At the HSE06 with spin–orbit coupling level, the GaSb/InxAl1−xAs (x = 0.0625) interface, strained to In0.553Ga0.447As (110) shows a conduction band offset ΔEc (positive if lower in the first layer) of 0.0805 eV, a valence band offset ΔEv (positive if lower in the second layer) of 1.30 eV, a computed band gap Eg of the first layer of 0.402 eV and a computed band gap Eg of the second layer of 1.79 eV.

According to r²SCAN+rVV10, P63mc GaN(10-10) on R-3c NaNO3(10-14), fit 2 has a work of separation W_sep of 0.868 J m-2, a smallest cross-interface atomic separation of 2.07 angstrom and an interface dipole (ID) of 0.927 eV.

At the r²SCAN+rVV10 level, ZrN (100) covered by HfC (100) shows a work of separation W_sep of 4.25 J m-2, a smallest cross-interface atomic separation of 2.26 angstrom and a contact potential across the interface of 1.96 eV.

According to r²SCAN+rVV10, Pm-3m TbZn(100) on P63mc AlN(10-10), fit 2 (remark: this method failed a lab check: work of separation) has a work of separation W_sep of 2.29 J m-2.

According to r²SCAN+rVV10, CaTe (100) covered by Nb5Si3 (100) has a smallest cross-interface atomic separation of 2.80 angstrom and an interface dipole (ID) of 0.909 eV.

According to r²SCAN+rVV10 with HSE06 band edges, a film of MgI2 (0001) on cubic GeTe (111) has a valence band offset ΔEv (positive if lower in the substrate) of -2.62 eV and a conduction band offset ΔEc (positive if lower in the substrate) of 1.24 eV.

According to r²SCAN+rVV10, P6422 TaSi2(10-10) on P63/mmc BN(0001), fit 2 has a smallest cross-interface atomic separation of 2.51 angstrom and an interface dipole (ID) of 0.856 eV.

According to a learned potential, on a structure that it relaxed and DFT didn't, YRe4Si2 [P42/mnm] (partner: sapphire(0001)) has a work of adhesion Wad with α-Al₂O₃(0001) from a machine-learning potential (structure relaxed with that potential, not DFT) of 2.14 J m-2 and a Wad/W_coh on α-Al2O3(0001) (MLIP, geometry optimized with the MLIP rather than DFT) of 0.34.